the reaction 2 Ta(CH3O)5(g) + 11 [Al(CH3)2Cl]2(g) → Ta2Al(s) + 10 Al(CH3O)(CH3)2(g) + 11 Al(CH3)Cl2(g) + 13 CH3(g) was studied in rev-vdW-DF2 (remark: this method missed its lab check, putting depositions too far uphill), where its electronic contribution to the reaction energy equals 37.84 eV, its Gibbs reaction energy at 200 °C, all gases at 1 bar each equals 19.29 eV, its Gibbs reaction energy at 300 °C, all gases at 1 bar each equals 15.84 eV and its Gibbs reaction energy at 400 °C, all gases at 1 bar each equals 12.43 eV.
the reaction Ru(acac)2(CO)2(g) + 25/2 O2(g) → Ru(s) + 12 CO2(g) + 7 H2O(g) (acac: acetylacetonate) was studied in r²SCAN+rVV10//rev-vdW-DF2 (remark: this method missed its lab check, putting depositions too far uphill), where its electronic contribution to the reaction energy equals -50.41 eV, its Gibbs reaction energy at 200 °C, all gases at 1 bar each equals -53.57 eV, its Gibbs reaction energy at 300 °C, all gases at 1 bar each equals -54.26 eV and its Gibbs reaction energy at 400 °C, all gases at 1 bar each equals -54.95 eV.
Mo(CO)6 (g) + 3 H2O2 (g) = Mo (s) + 3 CO2 (g) + 3 CO (g) + 3 H2O (g) was studied in r²SCAN+rVV10//rev-vdW-DF2 (remark: this method missed its lab check, putting depositions too far uphill), where its electronic contribution to the reaction energy equals -7.87 eV, its Gibbs reaction energy at 200 °C, all gases at 1 bar each equals -11.17 eV, its Gibbs reaction energy at 300 °C, all gases at 1 bar each equals -11.82 eV and its Gibbs reaction energy at 400 °C, all gases at 1 bar each equals -12.45 eV.
Within r²SCAN+rVV10//rev-vdW-DF2, the reaction MoCl4(g) + 4 SiH3CH3(g) → MoSi2(s) + 2 SiCl2(g) + 6 H2(g) + 4 CH3(g) (remark: this method missed its lab check, putting depositions too far uphill) is found to have an electronic contribution to the reaction energy of 7.51 eV, a Gibbs reaction energy at 200 °C, all gases at 1 bar each of 2.66 eV, a Gibbs reaction energy at 300 °C, all gases at 1 bar each of 1.80 eV and a Gibbs reaction energy at 400 °C, all gases at 1 bar each of 0.93 eV.
Within rev-vdW-DF2, the reaction Nb(N(CH3)2)5(g) + 19/2 SiH2Cl2(g) → NbSi2(s) + 4 SiHCl3(g) + 7/2 SiCl2(g) + 5 HCN(g) + 10 H2(g) + 5 CH4(g) (remark: this method missed its lab check, putting depositions too far uphill) is found to have an electronic contribution to the reaction energy of 9.79 eV, a Gibbs reaction energy at 200 °C, all gases at 1 bar each of -2.92 eV, a Gibbs reaction energy at 300 °C, all gases at 1 bar each of -5.20 eV and a Gibbs reaction energy at 400 °C, all gases at 1 bar each of -7.49 eV.
the reaction Rh(CH2CHCH2)3(g) + 29/3 O2(g) → Rh(s) + 9 CO2(g) + 37/6 H2(g) + 4/3 H2O(g) was studied in optB88-vdW//rev-vdW-DF2 (remark: this method missed its lab check, putting depositions too far uphill), where its electronic contribution to the reaction energy equals -39.63 eV, its Gibbs reaction energy at 200 °C, all gases at 1 bar each equals -43.52 eV, its Gibbs reaction energy at 300 °C, all gases at 1 bar each equals -44.17 eV and its Gibbs reaction energy at 400 °C, all gases at 1 bar each equals -44.83 eV.
Within optB88-vdW//rev-vdW-DF2, the reaction 3/2 Mo3Si(s) + MoF6(g) → 11/2 Mo(s) + 3/2 SiF4(g) (remark: this method missed its lab check, putting depositions too far uphill) is found to have an electronic contribution to the reaction energy of -4.38 eV, a Gibbs reaction energy at 200 °C, all gases at 1 bar each of -4.70 eV, a Gibbs reaction energy at 300 °C, all gases at 1 bar each of -4.77 eV and a Gibbs reaction energy at 400 °C, all gases at 1 bar each of -4.84 eV.
Within optB88-vdW//rev-vdW-DF2, the reaction Ir(C2H4)2Cp(g) + 37/2 O3(g) → Ir(s) + C2H4(g) + 7 CO2(g) + 37/2 O2(g) + 9/2 H2O(g) (remark: this method missed its lab check, putting depositions too far uphill) is found to have an electronic contribution to the reaction energy of -64.69 eV, a Gibbs reaction energy at 200 °C, all gases at 1 bar each of -72.33 eV, a Gibbs reaction energy at 300 °C, all gases at 1 bar each of -73.99 eV and a Gibbs reaction energy at 400 °C, all gases at 1 bar each of -75.61 eV.
the reaction RuCp2(g) + [AlH(CH3)2]3(g) → RuAl(s) + 2 Al(CH3)3(g) + 2 CpH(g) + 1/2 H2(g) was studied in r²SCAN+rVV10//rev-vdW-DF2 (remark: this method missed its lab check, putting depositions too far uphill), where its electronic contribution to the reaction energy equals 0.16 eV, its Gibbs reaction energy at 200 °C, all gases at 1 bar each equals -1.80 eV, its Gibbs reaction energy at 300 °C, all gases at 1 bar each equals -2.20 eV and its Gibbs reaction energy at 400 °C, all gases at 1 bar each equals -2.59 eV.
the reaction Ni(dmap)2(g) + Si2H6(g) → NiSi2(s) + CH3N(CH3)CH2C(CH3)O(g) + CH3CHCH2(g) + CH3NCH2(g) + 3 H2(g) + H2O(g) (dmap: 1-dimethylamino-2-propoxide) was studied in r²SCAN+rVV10//rev-vdW-DF2 (remark: this method missed its lab check, putting depositions too far uphill), where its electronic contribution to the reaction energy equals 0.39 eV, its Gibbs reaction energy at 200 °C, all gases at 1 bar each equals -3.76 eV, its Gibbs reaction energy at 300 °C, all gases at 1 bar each equals -4.54 eV and its Gibbs reaction energy at 400 °C, all gases at 1 bar each equals -5.32 eV.
Within RPBE//rev-vdW-DF2, the reaction Ti(CH3CH(CH3)O)4(g) + 3 AlH3(N(CH3)3)(g) → Al3Ti(s) + 3 N(CH3)3(g) + 4 CH3C(CH3)O(g) + 13/2 H2(g) (remark: this method missed its lab check, putting depositions too far uphill) is found to have an electronic contribution to the reaction energy of 3.78 eV, a Gibbs reaction energy at 200 °C, all gases at 1 bar each of -3.32 eV, a Gibbs reaction energy at 300 °C, all gases at 1 bar each of -4.61 eV and a Gibbs reaction energy at 400 °C, all gases at 1 bar each of -5.91 eV.
the reaction 4 RhAl(s) + [Al(N(CH3)2)3]2(g) → 6 AlN(s) + 4 Rh(s) + 3 C(s) + 9 CH4(g) was studied in rev-vdW-DF2 (remark: this method missed its lab check, putting depositions too far uphill), where its electronic contribution to the reaction energy equals -10.12 eV, its Gibbs reaction energy at 200 °C, all gases at 1 bar each equals -15.53 eV, its Gibbs reaction energy at 300 °C, all gases at 1 bar each equals -16.48 eV and its Gibbs reaction energy at 400 °C, all gases at 1 bar each equals -17.41 eV.